Calculated properties

Q: What does rev-vdW-DF2 give for atomic boron adsorbed on rhodium (211) with boron preadsorbed at 10.3 atoms/nm² (A = 1.07 nm²)?
A: The minimum B-B bond length between adsorbate and surface is 1.71 Å and the minimum adsorbate–surface B–Rh distance is 2.12 Å.

Task: estimate the r2SCAN+rVV10 result for a (111) superlattice of rock-salt MgO and ZnO (2 and 2 cation planes in turn, stress-free, space group R-3m) (remark: not checked against measurements).
Answer: CN_eff(Zn) 6, maximum displacement d_max of Zn from its ideal site 0.02 Å and maximum displacement d_max of O from its ideal site 0.05 Å

Q: What does HSE06 on r2SCAN geometries give for an O atom (bonded to 3 Ga at 1.83 to 1.88 Å) in amorphous ternary oxide containing gallium and zinc in a mole ratio of 1 to 2 (sample 3, generated by quenching, no defect introduced) (remark: such values missed their lab check; a learned potential made the glass)?
A: The C_Q (e²qQ/h) of ¹⁷O is 5.42 MHz.

Q: What does r2SCAN+rVV10 give for the band of the C-H stretch of CH3 bonded to two Si (the 2nd highest in wavenumber of 3 such; one mode per cell) at the reacting site after the step SiMe3(NMe2) → SiMe3* + NMe2* on bare (0001) surface of β-Si3N4 (simulation cell of 1.5 nm²) (remark: such values missed their lab check in r2SCAN+rVV10; the product may have lower forms)?
A: The harmonic frequency is 2998 cm⁻¹, the fundamental frequency in the Morse oscillator model is 2785 cm⁻¹ and the harmonic frequency with H replaced by D is 2205 cm⁻¹.